KCo2RhCl8 (R-3) / r²SCAN+U+rVV10 / Co–Cl nearest-neighbor distance: 2.20 Å / Rh–Cl nearest-neighbor distance: 2.35 Å / K–Cl nearest-neighbor distance: 3.51 Å
Au2Ba2PSn (P-6m2) / DFT (r2SCAN) / n(Ba 5p) per atom summed over filled states: 6.0 / E_F-referenced center of mass of the occupied Ba 5p partial DOS: -13.56 eV / n(Au 5d) per atom summed over filled states: 9.7 / E_F-referenced center of mass of the occupied Au 5d partial DOS: -4.57 eV / n(Sn 5s) per atom summed over filled states: 1.7 / E_F-referenced center of mass of the occupied Sn 5s partial DOS: -7.02 eV
S2Se2VY (P-1) / r²SCAN+rVV10 / m*_DOS,h: 2.5 m0 / effective valence band density of states (300 K): 1e+20 cm⁻³ / valence-band separation E_v1 − E_v2: 0.25 eV
CrSSe (P63mc) / r²SCAN+rVV10 / electron effective mass: 2.00 m0
Na2AgPuBr6 (P21/c) / r²SCAN+U / Pu spin moment magnitude (with SOC): 4.63 Bohr magnetons / total spin magnetic moment with spin-orbit coupling: 4.85 μB per formula unit
La8Pd5Pt (I-4) / DFT (r2SCAN) / n(La 5d) per atom summed over filled states: 2.1 / E_F-referenced center of mass of the occupied La 5d partial DOS: -2.08 eV / n(La 4f) per atom summed over filled states: 0.2 / E_F-referenced center of mass of the occupied La 4f partial DOS: -2.18 eV / n(Pd 4d) per atom summed over filled states: 9.2 / E_F-referenced center of mass of the occupied Pd 4d partial DOS: -3.59 eV
BeCeN3Pu (P21/m) / DFT (r2SCAN) / Be–N nearest-neighbor distance: 1.69 Å / Pu–N nearest-neighbor distance: 2.28 Å / Ce–N nearest-neighbor distance: 2.46 Å
ordered KMgSb0.5P0.5 (P4mm) / r²SCAN+rVV10 / E_above_hull: 29 meV atom⁻¹ / cohesion energy: 2.72 eV atom⁻¹ / ρ_calc: 2.77 g/cm³ / formation energy with SOC: -0.749 eV atom⁻¹
C2Ge2Sc3Zr (P3m1) / DFT (r2SCAN) / second-order elastic constant C11: 230 GPa / second-order elastic constant C12: 66.6 GPa / second-order elastic constant C13: 61.6 GPa / second-order elastic constant C33: 240 GPa / second-order elastic constant C44: 81.4 GPa / second-order elastic constant C14: -4.5 GPa
MgNi2Sn (Fm-3m) / DFT (r2SCAN) / Mg–Ni nearest-neighbor distance: 2.65 Å / Ni–Sn nearest-neighbor distance: 2.65 Å
Cu3TiS4 (P-43m) / DFT (r2SCAN) / EFG asymmetry parameter η at the S site: 0.00 / unsigned quadrupole coupling constant (QCC) of S: 5.54 MHz / highest S NQR frequency: 2.77 MHz
RbCmCl4 (P-1) / r²SCAN+rVV10 / n(Rb 4p) per atom summed over filled states: 6.0 / Rb 4p-band center vs. VBM (occupied states): -8.47 eV / Cm 6d PDOS per atom integrated over occupied states: 1.7 / Cm 5f PDOS per atom integrated over occupied states: 7.1 / occupied Cm 5f band center relative to the VBM: -1.13 eV / n(Cl 3p) per atom summed over filled states: 5.5
CsSb2 (C2/m) / r²SCAN+rVV10 shifted to the HSE06 gap / refractive index for 589 nm light polarised at an angle of 26° to the a-axis: 3.22 / refractive index along the b axis at 589 nm: 3.02 / refractive index at 51° from [001] at a wavelength of 589 nm: 3.31
AcCu2La3O8 (P4mm) / hybrid DFT (HSE06) / maximum absolute local magnetic moment on Cu (atomic-sphere integration): 0.65 Bohr magnetons
Al7Au2Y3 (R-3m) / DFT (r2SCAN) / average partial charge on yttrium by Bader partitioning: 1.50 e / average partial charge on gold by Bader partitioning: -2.32 e / average partial charge on aluminum by Bader partitioning: 0.02 e
Ir2SnSr2 (C2/c) / DFT (r2SCAN) / plasma frequency ω_p: 1.68 eV / v_F,rms: 3.66 ×10⁵ m/s / product of electrical resistivity ρ and carrier mean free path λ: 68.9 ×10⁻¹⁶ Ω m² / min. plasma freq.: 1.24 eV / maximum plasma frequency: 2.26 eV / ρλ along the most favorable axis: 39.9 ×10⁻¹⁶ Ω m²
K2HgF5 (C2/c) / DFT (r2SCAN) / average partial charge on potassium by Bader partitioning: 0.91 e / average partial charge on mercury by Bader partitioning: 1.60 e / average partial charge on fluorine by Bader partitioning: -0.68 e
ordered RbYbSb0.5P0.5 (P4mm) / r²SCAN+rVV10 shifted to the HSE06 gap / refractive index perpendicular to the c axis at 589 nm: 3.15 / refractive index for 589 nm light polarised parallel to the c-axis: 2.86
C17H15BrN2O2 (P-1) / r²SCAN+rVV10 shifted to the HSE06 gap / n_∞: 1.78 / electronic contribution to the dielectric constant: 3.16 / real part of the complex refractive index at 589 nm: 1.83 / long-wavelength birefringence: 0.195 / birefringence at a wavelength of 589 nm: 0.221 / Abbe's number: 20
Co2FeNi (Cmme) / DFT (r2SCAN) / magnetic moment per atom: 1.80 μB/atom
MgRu2O6 (P-31m) / r²SCAN + SOC / magneto-crystalline anisotropy energy density K_MCA: 2.97 MJ/m³ / MAE: 0.91 meV per magnetic atom
Cu2Pd5Y3 (P4/mbm) / DFT (r2SCAN) / zz component of the Cu electric-field-gradient tensor in its principal axis system: -4.65 ×10²¹ V/m² / EFG asymmetry parameter η at the Cu site: 0.13 / unsigned quadrupole coupling constant (QCC) of Cu: 24.7 MHz / highest Cu NQR frequency: 12.4 MHz
CuSc2 (Pnma) / DFT (r2SCAN) / G-modulus: 32.1 GPa / Young's modulus E: 84.6 GPa / Poisson's ratio (μ): 0.32 / ρ_calc: 4.34 g/cm³ / K: 77.3 GPa / universal anisotropy index (5G_V/G_R + K_V/K_R − 6): 1.3
BTe4Y5 (I4) / r²SCAN+rVV10 / DOS at E_F: 0.40 per eV per atom